First-principles data

r2SCAN+rVV10 gives SrPdCl6 in No. 216 a net magnetization of 0.00 μB/atom.

DFT (r2SCAN) gives LiIr2Zn in No. 225 a net magnetization of 0.00 μB/atom.

r2SCAN+rVV10 gives Na3TlBr3Cl in No. 221 a crystal density of 3.95 g/cm3 and a cohesive energy of the solid of 3.02 eV per atom.

at 0 K, r2SCAN gives CsSnF3 in No. 160 a maximum clamped Pockels coefficient r^S of 5.27 pm/V, a max. n³r^S of 23.2 pm/V and a n³r^S/ε in the optimum orientation (ε ∥ applied field) of 1.94 pm/V.

DFT (r2SCAN) gives MgRh3B4 in No. 176 a net magnetization of 0.00 μB/atom.

r2SCAN+rVV10 predicts that KPt2Sn2 in P4/nmm has a volume of 23.2 Å³/atom.

r2SCAN+rVV10 predicts that SnSO4 in No. 62 has a net magnetization of 0.00 μB/atom.

DFT (r2SCAN) predicts that UWB2 in No. 62 has a volume of 13.0 Å³/atom.